Calculations on KTcCl6 in R-3m with DFT-PBEsol yield a density of states within about 0.2 eV of the Fermi level of 1.301 states/eV per atom, a shear modulus (Hill average) of 4.11 GPa, a Young's modulus (Hill average) of 11.34 GPa, an elastic constant C11 of 18.51 GPa, an elastic constant C12 of 14.73 GPa and an elastic constant C13 of 11.01 GPa.
With DFT-PBEsol, we obtain for SrPdNiAl$_{5}$ in Imm2 a density of states within about 0.2 eV of the Fermi level of 0.334 states/eV per atom, a shear modulus (Hill average) of 50.77 GPa, a Young's modulus (Hill average) of 126.6 GPa, a Poisson's ratio (Hill average) of 0.247, a longitudinal speed of sound in a polycrystal of 5.799 km/s and a transverse speed of sound in a polycrystal of 3.361 km/s.
With v2-sregTM, we obtain for Mg$_{2}$AlSi$_{2}$ in Immm (+0.8% axial strain in the [010] direction) a density of states within about 0.2 eV of the Fermi level of 0.342 states/eV per atom.
Calculations on Ti$_{2}$BiAs in R-3m with DFT-r2SCAN yield a density of states within about 0.2 eV of the Fermi level of 0.643 states/eV per atom, a mean Fermi velocity of 2.683 10⁵ m/s, a shear modulus (Hill average) of 51.06 GPa, a Young's modulus (Hill average) of 130.7 GPa, an elastic constant C11 of 157.0 GPa and an elastic constant C12 of 64.02 GPa.
Calculations on Os$_{3}$Si in Fm-3m with r2SCAN+rVV10 yield a density of states within about 0.2 eV of the Fermi level of 1.231 states/eV per atom and a mean Fermi velocity of 2.934 10⁵ m/s.
Calculations on Ti$_{7}$Te in Fm-3m (at 3 GPa) with DFT-HSE06 yield a density of states within about 0.2 eV of the Fermi level of 0.915 states/eV per atom.
Calculations on Ga$_{3}$AlN$_{2}$As$_{2}$ in Pm with rSCAN yield a density of states within about 0.2 eV of the Fermi level of 0.021 states/eV per atom.
With optB88-vdW+SOC, we obtain for Cr$_{2}$Ru$_{3}$Sn in P4/mmm a density of states within about 0.2 eV of the Fermi level of 1.133 states/eV per atom, a largest spin moment on one atom of 1.411 μB and a largest orbital moment on one atom, in size of 0.021 μB.
Calculations on Hf$_{2}$ZrSe$_{4}$Te$_{2}$ in Cm with rev-vdW-DF2 yield a density of states within about 0.2 eV of the Fermi level of 0.186 states/eV per atom.
With rMS-RPBEl, we obtain for MgMnCuPt in F-43m (remark: not the ground state) a density of states within about 0.2 eV of the Fermi level of 0.442 states/eV per atom, a mean Fermi velocity of 7.404 10⁵ m/s, a spin polarisation near the Fermi level of -25.39 % and a largest spin moment on one atom of 3.980 μB.
With DFT-r2SCAN, we obtain for Mo$_{3}$Ru$_{3}$AgAl in Pmm2 a density of states within about 0.2 eV of the Fermi level of 0.906 states/eV per atom.
With AM05, we obtain for B2 RhAl in Pm-3m (+2% equibiaxial strain in (110), other strain components zero) a density of states within about 0.2 eV of the Fermi level of 0.343 states/eV per atom and a mean Fermi velocity of 4.942 10⁵ m/s.
Calculations on YFeB in P4/nmm (+1% biaxial strain in the (001) plane) with PBEsol+SOC yield a density of states within about 0.2 eV of the Fermi level of 1.034 states/eV per atom, a largest spin moment on one atom of 0.640 μB and a largest orbital moment on one atom, in size of 0.020 μB.
With DFT-r2SCAN, we obtain for ZnAsP in R3m a density of states within about 0.2 eV of the Fermi level of 0.307 states/eV per atom and a mean Fermi velocity of 9.873 10⁵ m/s.
Calculations on Y$_{6}$Al$_{2}$CN in P4/mmm with LAK yield a density of states within about 0.2 eV of the Fermi level of 0.286 states/eV per atom.
Calculations on Ir$_{3}$AgCu$_{2}$ in P3m1 ((10-10)-plane biaxial strain: +1%) with r2SCAN-L yield a density of states within about 0.2 eV of the Fermi level of 0.843 states/eV per atom.
With DFT (LDA), we obtain for PtAg$_{3}$Cu$_{4}$ in Pmm2 ((010)-plane biaxial strain: +1.5%) a density of states within about 0.2 eV of the Fermi level of 0.249 states/eV per atom.
Calculations on TaAu$_{3}$Ni in C2/c with N12 yield a density of states within about 0.2 eV of the Fermi level of 0.484 states/eV per atom.
Calculations on ZrAu$_{3}$ in Pmmn ((010)-plane biaxial strain: -3%) with DFT-HSE06 yield a density of states within about 0.2 eV of the Fermi level of 0.383 states/eV per atom, an energy relative to the unstrained cell of 19.06 meV/atom and a mean in-plane stress, positive in tension of -5.183 GPa.
Calculations on TaMo$_{3}$Rh$_{2}$Co$_{2}$ in Fmm2 with DFT-HSE06 (remark: doubtful: the k-mesh, or the interpolation on it, may be too coarse) yield a density of states within about 0.2 eV of the Fermi level of 0.584 states/eV per atom.
Calculations on LaAgZn2 in Fm-3m (on the lattice of ZrAgZn2) with rSCAN yield a density of states within about 0.2 eV of the Fermi level of 0.264 states/eV per atom and a mean Fermi velocity of 5.945 10⁵ m/s.
With WC, we obtain for La2PdAs2 in P63/mmc (at 1.5 GPa) a density of states within about 0.2 eV of the Fermi level of 0.234 states/eV per atom.
With DFT-r2SCAN, we obtain for AgPdSn in F-43m a density of states within about 0.2 eV of the Fermi level of 0.417 states/eV per atom, a mean Fermi velocity of 10.63 10⁵ m/s, a shear modulus (Hill average) of 7.47 GPa, a Young's modulus (Hill average) of 21.87 GPa, an elastic constant C11 of 110.8 GPa and an elastic constant C12 of 94.39 GPa.
With r2SCAN+SOC, we obtain for TaW$_{3}$Cu$_{2}$ in Cmmm a density of states within about 0.2 eV of the Fermi level of 0.665 states/eV per atom.
With DFT (LDA), we obtain for Ga$_{3}$AlPSb$_{3}$ in R3m a density of states within about 0.2 eV of the Fermi level of 0.044 states/eV per atom.
Calculations on Zr6VSb2 in P-62m with r2SCAN+rVV10 yield a density of states within about 0.2 eV of the Fermi level of 0.765 states/eV per atom.
Calculations on Ca2CoPtN in P4/mmm with DFT-PBEsol yield a density of states within about 0.2 eV of the Fermi level of 0.454 states/eV per atom, a shear modulus (Hill average) of 47.57 GPa, a Young's modulus (Hill average) of 123.0 GPa, an elastic constant C11 of 155.8 GPa, an elastic constant C12 of 34.29 GPa and an elastic constant C13 of 53.67 GPa.
With DFT-HSE06, we obtain for YGe$_{3}$ in Cmcm a density of states within about 0.2 eV of the Fermi level of 0.296 states/eV per atom.
Calculations on FePtAuCu in I-4m2 with DFT (LDA) yield a density of states within about 0.2 eV of the Fermi level of 0.862 states/eV per atom, a mean Fermi velocity of 2.627 10⁵ m/s, a spin polarisation near the Fermi level of -72.02 %, a largest spin moment on one atom of 2.886 μB, a magnetocrystalline anisotropy (positive for an easy axis) of -0.564 meV/atom and a magnetocrystalline anisotropy per volume (positive for an easy axis) of -6.665 MJ/m³.
Calculations on Mo$_{4}$IrCoSi$_{2}$ in P-4m2 with DFT-r2SCAN yield a density of states within about 0.2 eV of the Fermi level of 0.522 states/eV per atom, a spin polarisation near the Fermi level of 64.43 %, a shear modulus (Hill average) of 69.32 GPa, a Young's modulus (Hill average) of 190.6 GPa, an elastic constant C11 of 347.9 GPa and an elastic constant C12 of 201.0 GPa.
Calculations on W2B3 in Cmcm with DFT-PBEsol yield a density of states within about 0.2 eV of the Fermi level of 0.385 states/eV per atom, a shear modulus (Hill average) of 163.3 GPa, a Young's modulus (Hill average) of 423.6 GPa, a Poisson's ratio (Hill average) of 0.297, a longitudinal speed of sound in a polycrystal of 6.293 km/s and a transverse speed of sound in a polycrystal of 3.383 km/s.
With DFT-PBEsol, we obtain for Cr2B3 in Cmcm (+1% uniaxial strain along [010]) a density of states within about 0.2 eV of the Fermi level of 0.621 states/eV per atom, an energy relative to the unstrained cell of 1.188 meV/atom and a uniaxial stress, positive in tension of 5.407 GPa.